Calculated properties

Formula; Functional; Remark; Result
Ni3Si/Si(110) contact, with Y segregation; r2SCAN with HSE06 band edges; this method failed its lab check; "n-type Schottky barrier 0.30 eV; p-type Schottky barrier 0.82 eV"
cubic Nb3Sn(110)/orthorhombic Ca2Ga2O5(010) interface; r2SCAN+rVV10; -; "shortest interfacial contact distance 1.86 Å; interfacial dipole shift -0.63 eV"
monoclinic HfO2(10-1)/orthorhombic NiSi(011) interface; r2SCAN+rVV10; this method missed its lab check; film k-value (static, out-of-plane) 16.2
amorphous ZrO2 covered by Nb3V; r2SCAN; "a learned potential made the glass; this method failed a lab check: effective work function on HfO₂"; gate electrode EWF 3.925 eV